{"formula": "zinc blende GaN with Sr on 12.5% of the cation sites and Sn on 12.5% of the cation sites", "case": "stress-free, one quasi-random Ga36Sr6Sn6N48 cell", "xc": "PBEsol", "remark": "not checked against measurements", "energy referenced to the wurtzite polymorph [meV per formula unit]": 17.6}